scalar-relativistic MP2 predicts that an isolated B⁰–Cu⁰ atom pair (lowest electronic state found, head-on collision, vs. center-of-mass energy) (remark: not checked against measurements) has a closest-approach distance at 1000 eV of 0.322 Å and a closest-approach distance at 3000 eV of 0.1982 Å.

ωB97M-V/SMD//B3LYP-D4 gives the aqueous cleavage of the Si-O bond of Si(OH)3-OAs(OH)2 (a cluster model of arsenic-doped oxide) by HF with H3O⁺ (associative reaction path, 1 M etchant as a preformed complex, 3 added explicit waters) (remark: this method missed its lab check) a ΔG‡ component at 25 °C from the electronic energy in vacuum of -74.6 kJ/mol, an implicit-solvent correction to the activation free energy at 25 °C of 63.0 kJ/mol, a ZPE part of the Gibbs barrier (25 °C) of 7.6 kJ/mol, a thermal correction to ΔH‡ at 25 °C (ZPE not included) of 0.9 kJ/mol and a −TΔS contribution to ΔG‡ at 25 °C of 53.8 kJ/mol.

r2SCAN-D4//PBE0-D3(BJ) predicts that the gas-phase reaction ZnCl(NiPr2) → ZnCl(NHiPr) + propene (remark: not checked against measurements) has a one-step activation enthalpy at 298 K of 250.8 kJ/mol.

LAK on r2SCAN geometries predicts that an In atom (bonded to 5 O and 1 H; to 5 O without the defect; 2.03 Å from the defect) at interstitial H (charge -1; as H on metal; nearest metals In at 1.8 Å, In at 2.0 Å, In at 3.1 Å, In at 3.4 Å and In at 3.4 Å) in amorphous-phase In2O3 (remark: such values missed their lab check, which had only other elements; a learned potential made the glass; usually not the lowest form at this charge; includes a lasting rearrangement of the glass; the sign means little, as η is near 1) has a ¹¹⁵In NMR quadrupolar coupling parameter C_Q of 145 MHz.